First-principles data

LaGe (space group Cmcm, orthorhombic) by r2SCAN → magnetic moment per atom 0.00 μB per atom
RbTi2Br8 (space group P-1, triclinic) by r2SCAN+U+rVV10 → magnetic moment per atom 0.09 μB per atom
ZnCr2TiO6 (space group R3, rhombohedral) by r2SCAN+U → magnetic moment per atom 0.60 μB per atom
Mo3Cr3B4 (space group Amm2) by r2SCAN → magnetic moment per atom 0.00 μB per atom
Sr2MnSnO6 (space group P4/mmm, tetragonal) by r2SCAN+U → magnetic moment per atom 0.00 μB per atom
WCrP2 (space group Pmc2_1, orthorhombic) by r2SCAN → magnetic moment per atom 0.00 μB per atom
KMoBr6 (space group C2/c, monoclinic) by r2SCAN+U+rVV10 → magnetic moment per atom 0.12 μB per atom
Ti4VRu5 (space group P4/mmm, tetragonal) by r2SCAN → magnetic moment per atom 0.00 μB per atom
Sc6CuIn5 (space group Cmmm, orthorhombic) by r2SCAN → magnetic moment per atom 0.00 μB per atom
La5Co19 (space group R-3m) by r2SCAN → magnetic moment per atom 1.12 μB per atom
VNi6Rh2 (space group C2/m, monoclinic) by r2SCAN → magnetic moment per atom 0.47 μB per atom
RbCa(CO3)2 (space group C2/c, monoclinic) by r2SCAN → magnetic moment per atom 0.10 μB per atom
USn2Cl8 (space group C2/m, monoclinic) by r2SCAN+rVV10 → magnetic moment per atom 0.00 μB per atom
RbNa2UCl6 (space group R3, rhombohedral) by r2SCAN+U → magnetic moment per atom 0.30 μB per atom
Ba6PdIn (space group C2/m, monoclinic) by r2SCAN+rVV10 → magnetic moment per atom 0.16 μB per atom
Sr3LaBiCu2HgO10 (space group P1, triclinic) by r2SCAN+U → magnetic moment per atom 0.00 μB per atom